When one Ag atom on free-standing pristine monolayer 1H-WSe2, at 4% biaxial tension is calculated with HSE06+rVV10 on r2SCAN+rVV10 geometries (remark: the same calculation in r2SCAN+rVV10 missed its lab check), the depth of the deepest binding site below the free-atom energy (positive if bound) is 0.64 eV and the energy at the penetration transition state, referenced to the free atom is 1.66 eV.
We ran r2SCAN+rVV10 on one Pb atom on free-standing monolayer 1H-MoTe2 with one Mo vacancy (remark: this method missed its lab check) and found that its depth of the deepest binding site below the free-atom energy (positive if bound) is 3.27 eV, its energy at the penetration transition state, referenced to the free atom is -1.62 eV, its formation energy at the most stable site, referenced to bulk Pb is -0.17 eV, its formation energy of the pass-through transition state, referenced to bulk Pb is 1.49 eV, its ΔE_min (ref. adatom on pristine sheet) is -2.14 eV and its energy at the through-sheet saddle point with respect to an adatom on the defect-free sheet is -0.48 eV.
We ran PBEsol on rescaled r2SCAN geometries on the B-N interstitial pair in Mo (space group Im-3m) (supercell, N_sites = 108) (remark: not checked against measurements; the interaction reaches far, so further shells and periodic images may matter) and found that its Eb of the most stable configuration found (Eb > 0 for attraction) is 0.418 eV.
We ran r2SCAN on the Al-N pair (Al on Si's site and N off-centre on a vacant Ni site) in NiSi (space group Pnma) (MnP type structure, 96-site supercell, 1.90 Å apart, on lattice sites 2.26 Å apart, sharing 1 host neighbour, N beside 2 Si and 1 Ni) (remark: not checked against measurements; may include binding to the vacancy beside N; the interaction reaches far, so further shells and periodic images may matter) and found that its Eb (positive if bound) is 0.412 eV.
When single Re atom on free-standing monolayer 1H-MoSe2 with a V_MoSe3 vacancy complex (one Mo and three neighbouring Se, cut from the upper face) is calculated with HSE06+rVV10 on r2SCAN+rVV10 geometries (remark: the same calculation in r2SCAN+rVV10 missed its lab check), the depth of the deepest binding site below the free-atom energy (positive if bound) is 7.16 eV and the ΔE_min (ref. adatom on pristine sheet) is -6.14 eV.
When the Cu_Ru + B_i defect complex in Ru (space group P6_3/mmc) (supercell of 96 sites, pair distance 4.49 Å, 1 shared host neighbour, B with 6 neighbouring Ru) is calculated with RPBE on rescaled r2SCAN geometries (remark: not checked against measurements), the Eb (positive if bound) is 0.035 eV.
We ran r2SCAN+rVV10 on lone cesium atom on a free-standing one-layer 1T-HfS2 membrane with one missing S atom in the top face (remark: this method missed its lab check) and found that its depth of the deepest binding site below the free-atom energy (positive if bound) is 2.89 eV, its formation energy at the most stable site, referenced to bulk Cs is -2.12 eV and its ΔE_min (ref. adatom on pristine sheet) is 0.11 eV.
When a single Cl atom on free-standing graphene with a divacancy whose 4 edge carbons are substituted by N is calculated with rev-vdW-DF2 on r2SCAN+rVV10 geometries (remark: barely checked against measurements; a lower site may be missing), the E(host) + E(free atom) − E(host + atom) at the lowest-energy site is 0.96 eV, the formation energy at the deepest site with ½ Cl2 as reference is 0.46 eV and the relative stability vs an adatom on the pristine sheet at the deepest site (negative = more stable) is 0.11 eV.
When one F atom on free-standing monolayer H-phase WSe2 with the closest cross-face pair of Se vacancies is calculated with HSE06-D3(BJ) on r2SCAN+rVV10 geometries (remark: barely checked against measurements), the E(host) + E(free atom) − E(host + atom) at the lowest-energy site is 3.81 eV, the formation energy at the deepest site with ½ F2 as reference is -3.05 eV and the relative stability vs an adatom on the pristine sheet at the deepest site (negative = more stable) is -2.55 eV.
When Ta adatom on free-standing 1H-phase MoS2 monolayer under 2% biaxial tension with a top-face and a bottom-face S vacancy placed as close as possible is calculated with r2SCAN+rVV10 (remark: this method missed its lab check), the depth of the deepest binding site below the free-atom energy (positive if bound) is 6.93 eV, the energy at the penetration transition state, referenced to the free atom is -4.33 eV, the formation energy at the most stable site, referenced to bulk Ta is 1.38 eV, the formation energy of the pass-through transition state, referenced to bulk Ta is 3.98 eV, the ΔE_min (ref. adatom on pristine sheet) is -3.47 eV and the energy at the through-sheet saddle point with respect to an adatom on the defect-free sheet is -0.87 eV.
We ran PBEsol on rescaled r2SCAN geometries on the Cu_Ir + N_i defect complex in Ir (space group Fm-3m) (108-site cell, 1.83 Å separation, no common host neighbours, N with 3 Ir neighbours) (remark: not checked against measurements) and found that its Eb (positive if bound) is 0.281 eV.
When the Ni_Cu + H_i defect complex in Cu (space group Fm-3m) (supercell of 108 sites, pair distance 3.99 Å, 1 shared host neighbour, H with 6 neighbouring Cu) is calculated with r2SCAN (remark: not checked against measurements), the Eb (positive if bound) is 0.009 eV.
When Nb adatom on free-standing 1L 1H-MoTe2 with one top-face Te atom exchanged for O is calculated with HSE06+rVV10 on r2SCAN+rVV10 geometries (remark: the same calculation in r2SCAN+rVV10 missed its lab check), the depth of the deepest binding site below the free-atom energy (positive if bound) is 6.06 eV and the ΔE_min (ref. adatom on pristine sheet) is -3.75 eV.
When an Pt adatom on a free-standing 1H-MoS2 monolayer with a single top-side S vacancy, biaxially stretched by 4% is calculated with r2SCAN+rVV10 (remark: this method missed its lab check), the depth of the deepest binding site below the free-atom energy (positive if bound) is 6.26 eV, the energy at the penetration transition state, referenced to the free atom is -2.47 eV, the formation energy at the most stable site, referenced to bulk Pt is -0.15 eV, the formation energy of the pass-through transition state, referenced to bulk Pt is 3.64 eV, the ΔE_min (ref. adatom on pristine sheet) is -2.86 eV and the energy at the through-sheet saddle point with respect to an adatom on the defect-free sheet is 0.93 eV.
We ran HSE06+rVV10 on r2SCAN+rVV10 geometries on lone scandium adatom on suspended monolayer graphene with a subnanometre one-ring pore (six C atoms removed) whose 6 edge atoms are each capped by one fluorine atom (remark: the same calculation in r2SCAN+rVV10 missed its lab check; a lower state that displaces an atom of the sheet isn't counted) and found that its depth of the deepest binding site below the free-atom energy (positive if bound) is 1.85 eV and its ΔE_min (ref. adatom on pristine sheet) is -0.65 eV.
When the H-N interstitial pair in Al (space group Fm-3m) (supercell of 108 sites, d(H–N) = 3.36 Å, no host neighbors in common, CN(H–Al) = 4, CN(N–Al) = 4) is calculated with RPBE on rescaled r2SCAN geometries (remark: not checked against measurements), the Eb (positive if bound) is 0.027 eV.